{"compound": "monoclinic Sr8Te5Se", "space_group": "C2/m, #12", "method": "HSE06", "remark": "doubtful: it includes the strain energy of another functional's geometry", "formation enthalpy [eV per atom]": -1.66}
{"compound": "Li2SrSe2", "space_group": "P-3m1", "method": "r²SCAN", "formation enthalpy [eV per atom]": -1.81}